Calculated properties

formula, symmetry, system, functional, remark, result, measured
V4Pt, R-3m, "(10-11) surface, 7.0 Å film", DFT-PBEsol, -, work function 3.61 eV, -
YGe2TaO8, I-4m2, "neutral Ge vacancy (site 1 of 2), 36-atom cell", GW (G0W0 from r²SCAN), doubtful, calculated widest gap near the Fermi level 2.337 eV, -
LaPd4Se2, P42/mnm, "Te(Se), 1 in 8", DFT-HSE06, -, density of states within about 0.4 eV of the Fermi level 0.353 states/eV per atom, -
Ru3PtAl4, R-3m, -, DFT-PBEsol, without LO-TO splitting, highest zone-center phonon 344 cm-1, -
YScZr6Cu4, I4mm, -, DFT-HSE06, -, formation energy -0.09 eV/atom, -
rhombohedral BaTiO3, R3m, "Ru(Ti), 1 in 9", DFT-PBEsol, doubtful, calculated widest gap near the Fermi level 0.806 eV, BaTiO3 (P4mm): band gap = 3.3 eV (n-type)
NaCu2H2Se2O10, C2/m, -, DFT-r2SCAN, -, lattice constant a 9.380 Å; lattice constant b 6.237 Å; lattice constant c 7.756 Å, -
BaV2F12, P1, "2D slab, 2 layers", r²SCAN+D3(BJ), -, ionization potential 10.43 eV, -
La3NiCu3, C2/m, "(100) surface, 10.0 Å film", SOGGA, doubtful: it includes the strain energy of another functional's geometry, surface energy 1.22 J/m2, -
Ti4Mo2CoNi, I4/mmm, -, DFT-r2SCAN, -, calculated band gap 0.00 eV, -
Ba2ZnBi2, Cmc21, -, MACE-MPA-0 (machine-learned potential), -, formation energy -0.69 eV/atom, -
Ba3CaMg2(110), P4/mmm, 9.0 Å film, DFT-PBEsol, -, surface energy 0.45 J/m2, -
AgBiF4(101), P4/mmm, 9.8 Å film, DFT-HSE06, -, surface energy 0.24 J/m2, -
KNa2Cu3P2, R-3m, "neutral P vacancy, 32-atom cell, from the pure elements", TM, doubtful: it includes the strain energy of another functional's geometry, formation energy 3.13 eV, -
MgYCuP2, P3m1, "(11-20) surface, 4.0 Å film", DFT-r2SCAN, -, calculated band gap 1.51 eV, -
Y2Zn2In, P4/mbm, "Lu(Y), 1 in 12", DFT-PBEsol, -, density of states within about 0.4 eV of the Fermi level 0.751 states/eV per atom, -
Sc4CuC2Sb, P-6m2, "Pb(Sb), 1 in 4", DFT-HSE06, "doubtful: the cells may differ in a second way, such as a distortion that only some of them made, so their differences needn't come from the stated change", density of states within about 0.4 eV of the Fermi level 0.413 states/eV per atom, -
GdNi2O4, I41/a, "Zn(Ni), 1 in 8", DFT-r2SCAN, -, density of states within about 0.4 eV of the Fermi level 0.397 states/eV per atom; spin polarisation near the Fermi level -58.65 %; net spin moment of the cell 32 μB; largest spin moment on one atom 6.753 μB, -
Ga2SeS, R3m, "2D slab, 1 layer", rev-vdW-DF2, doubtful, electron affinity 3.98 eV, -
SrPdSi3, I4mm, -, DFT-PBEsol, -, density of states within about 0.2 eV of the Fermi level 0.324 states/eV per atom; shear modulus (Hill average) 47.01 GPa; Young's modulus (Hill average) 121.5 GPa; elastic constant C11 143.9 GPa; elastic constant C12 65.05 GPa; elastic constant C13 75.50 GPa, -
CaZn4Al2(101), I4/mmm, 8.2 Å film, DFT-PBEsol, -, work function 4.43 eV, -
MoO2, -, "film, in (111) orientation,, about 8 Å thick, with S for the outermost O", PBEsol+SOC, -, magnetic moment 0.20 μB/atom, -
TiSn4S5Se5, -, "Va(Se)^{0} (site 4 of 5) in a sheet, 30-atom cell", HISS, doubtful, electron affinity 5.32 eV, -
Zr2Pt2GaBi(110), I-42d, 8.9 Å film, MS0, -, work function 3.93 eV, -